Calculated properties

Calculations on the reaction Mo(CO)6 → Mo(CO)5* + CO (neutral ligand's displacement) on low-cristobalite SiO₂(101) with 4.9 single silanol groups per square nanometre (A = 1.63 nm² per surface cell) with transition-state theory on HSE06-D3(BJ)//r²SCAN+rVV10 (remark: not checked against measurements) yield a log10 of the reaction rate per free site in s⁻¹ from the gas at 1 Torr and 100 °C of -9.6, a log10 of the reaction rate per free site in s⁻¹ from the gas at 1 Torr and 200 °C of -7.4, a log10 of the reaction rate per free site in s⁻¹ from the gas at 1 Torr and 300 °C of -5.9, a log10 of the reaction rate per free site in s⁻¹ from the gas at 1 Torr and 400 °C of -4.8, a log10 of the rate coefficient in s⁻¹ for crossing the barrier out of the adsorbed state at 100 °C of -5.1 and a log10 of the rate coefficient in s⁻¹ for crossing the barrier out of the adsorbed state at 200 °C of -1.3.

Calculations on the reaction Si-H* + BCl3 → Si-BCl2* + HCl (ligand exchange on a hydrogen-ended surface) on Si(100)-(2×1), with one H on each dimer atom (1.18 nm² cell) with transition-state theory on RPBE//r²SCAN+rVV10 (remark: not checked against measurements) yield a log10 of the reaction rate per free site in s⁻¹ from the gas at 1 Torr and 100 °C of -24.6, a log10 of the reaction rate per free site in s⁻¹ from the gas at 1 Torr and 200 °C of -19.0, a log10 of the reaction rate per free site in s⁻¹ from the gas at 1 Torr and 300 °C of -15.3 and a log10 of the reaction rate per free site in s⁻¹ from the gas at 1 Torr and 400 °C of -12.7.

With transition-state theory on HSE06-D3(BJ)//r²SCAN+rVV10 with a ωB97M-V cluster correction, we obtain for the reaction SiH4(g) → SiH3* + H* (dissociative adsorption) at two bonded surface atoms (bare Ge and bare Ge) on hydrogen-passivated silicon (110) surface outside the reaction site (A = 1.25 nm² per surface cell) (remark: r2SCAN+rVV10 missed its lab check on barriers) a log10 of the reaction rate per free site in s⁻¹ from the gas at 1 Torr and 400 °C of -1.2, a log10 of the reaction rate per free site in s⁻¹ from the gas at 1 Torr and 600 °C of -0.3, a log10 of the reaction rate per free site in s⁻¹ from the gas at 1 Torr and 800 °C of 0.4, a log10 of the reaction rate per free site in s⁻¹ from the gas at 1 Torr and 1000 °C of 0.9, a log10 of the rate coefficient in s⁻¹ for crossing the barrier out of the adsorbed state at 400 °C of 5.4 and a log10 of the rate coefficient in s⁻¹ for crossing the barrier out of the adsorbed state at 600 °C of 6.8.

Calculations on the reaction P(SiH3)3(g) + Cl* → P(SiH3)2* + SiH3Cl(g) (exchange with a surface group; the two bonds swap partners) at a surface Ge atom on Cl-covered Ge(001)-2×1 (A = 2.56 nm² per surface cell) with transition-state theory on HSE06-D3(BJ)//r²SCAN+rVV10 (remark: not checked against measurements) yield a log10 of the reaction rate per free site in s⁻¹ from the gas at 1 Torr and 300 °C of -2.3, a log10 of the reaction rate per free site in s⁻¹ from the gas at 1 Torr and 400 °C of -2.1, a log10 of the reaction rate per free site in s⁻¹ from the gas at 1 Torr and 500 °C of -2.0, a log10 of the rate coefficient in s⁻¹ for crossing the barrier out of the adsorbed state at 300 °C of 6.2, a log10 of the rate coefficient in s⁻¹ for crossing the barrier out of the adsorbed state at 400 °C of 6.9 and a log10 of the rate coefficient in s⁻¹ for crossing the barrier out of the adsorbed state at 500 °C of 7.4.